La3MgN (Pm-3m) by r2SCAN+rVV10 => rigidity modulus 37 GPa, Young's modulus 91 GPa
CoAu7Bi6Sb10 (R-3) by DFT-r2SCAN => magnetization M 0.0 Bohr magnetons per atom
Sc2BiSe (R-3m), neutral point defect V_Se by DFT-r2SCAN => vacancy-induced change in total magnetic moment 0.00 μ_B
UCoC (P42/mmc) by DFT-r2SCAN => mean atomic volume 15 Å^3/atom